First-principles data

Ir1 Ru1 in P6̄m2, #187 by r²SCAN+SOC → density of states within about 0.2 eV of the Fermi energy 0.870 states/eV per atom
Cu1 Hf6 Te2, (101̄0)-oriented slab, thickness: approx. 13 Å, indexing: ordered cell by hybrid DFT (HSE06) → density of states within about 0.2 eV of the Fermi energy 0.738 states/eV per atom
Mo1 N1 Nb1(100) in P4/nmm, #129, 6.1 Å thin film by hybrid DFT (HSE06) → density of states within about 0.2 eV of the Fermi energy 0.469 states/eV per atom
B4 Fe1 Hf1(110) in Cmmm, #65, 11.1 Å thin film by GAM → density of states within about 0.2 eV of the Fermi energy 0.450 states/eV per atom
HfZrCoNi in Amm2, (110) surface, 7.6 Å film by vdW-DF2 → density of states within about 0.2 eV of the Fermi energy 0.884 states/eV per atom
La8 Pd1 Sn2(001) in C2/m, #12, 19.3 Å thin film by hybrid DFT (HSE06) → density of states within about 0.2 eV of the Fermi energy 0.738 states/eV per atom
Al3 V4(100) in I4/mmm, #139, 6.2 Å thin film by HISS → density of states within about 0.2 eV of the Fermi energy 0.451 states/eV per atom
Al3 Cu1 Ge2 Y3 in P6̄2m, #189 by hybrid DFT (HSE06) → density of states within about 0.2 eV of the Fermi energy 0.361 states/eV per atom
Ca1 Ge1 Ir2 Ti1(100) in I4̄m2, #119, 4.0 Å thin film by hybrid DFT (HSE06) → density of states within about 0.2 eV of the Fermi energy 0.544 states/eV per atom
Si1 Ti5(100) in Cmmm, #65, 5.9 Å thin film by HISS → density of states within about 0.2 eV of the Fermi energy 0.518 states/eV per atom
N2 Ta1 W1(110) in Cmc2₁, #36, 4.1 Å thin film by HISS → density of states within about 0.2 eV of the Fermi energy 0.303 states/eV per atom
Al1 Ru2 Si1(110) in P4/mmm, #123, 8.3 Å thin film by hybrid DFT (HSE06) (remark: doubtful) → density of states within about 0.2 eV of the Fermi energy 0.247 states/eV per atom
Bi4 S1 Y5 in I4/m, #87 by r²SCAN+SOC → density of states within about 0.2 eV of the Fermi energy 0.255 states/eV per atom
Ta2NbSi2 in P4/mbm, (100) surface, 10.0 Å film by DFT-LDA → density of states within about 0.2 eV of the Fermi energy 0.645 states/eV per atom
Cu1 S2 Sr1 in Cmcm, #63 by r²SCAN+SOC → density of states within about 0.2 eV of the Fermi energy 0.143 states/eV per atom
Al1 Au1 Sc1 Zn1(110) in F4̄3m, #216, 4.5 Å thin film by MGGAC → density of states within about 0.2 eV of the Fermi energy 0.783 states/eV per atom
Ag7 Cu2 in R3̄, #148 by hybrid DFT (HSE06) → density of states within about 0.2 eV of the Fermi energy 0.225 states/eV per atom
Pd3In2Sb in Cmcm, (110) surface, 12.2 Å film by r²SCAN+SOC → density of states within about 0.2 eV of the Fermi energy 0.438 states/eV per atom
Cu1 La1 Mg1 Zn1(110) in F4̄3m, #216, 9.7 Å thin film by MS-PBEl → density of states within about 0.2 eV of the Fermi energy 0.589 states/eV per atom
Fe2 Rh1 Zr3(101) in P4/mmm, #123, 12.0 Å thin film by DFT (r2SCAN) → density of states within about 0.2 eV of the Fermi energy 0.687 states/eV per atom, spin polarization near EF 7.96 %, highest spin magnetic moment among all atomic sites 2.880 Bohr magnetons
SrCaNb2O6 in I-42m by r²SCAN+rVV10 → density of states within about 0.2 eV of the Fermi energy 0.285 states/eV per atom
Mo3 Nb2 W2 in C2/m, #12 by DFT (PBEsol) → density of states within about 0.2 eV of the Fermi energy 0.498 states/eV per atom, Voigt–Reuss–Hill shear modulus 117.1 GPa, Hill Young's modulus EH 306.0 GPa, Poisson's ratio (Voigt–Reuss–Hill average) 0.306, polycrystalline longitudinal elastic wave velocity vl 5.794 km/s, shear sound speed (polycrystalline) 3.062 km/s
Fe2 Ir1(110) in C2/m, #12, 10.5 Å thin film by DFT-LDA → density of states within about 0.2 eV of the Fermi energy 1.287 states/eV per atom, spin polarization near EF -14.77 %, highest spin magnetic moment among all atomic sites 3.087 Bohr magnetons
Co1 Cu2 Ru1 Ti4(110) in P4mm, #99, 10.8 Å thin film by DFT (PBEsol) → density of states within about 0.2 eV of the Fermi energy 0.913 states/eV per atom, spin polarization near EF -2.63 %, highest spin magnetic moment among all atomic sites 0.902 Bohr magnetons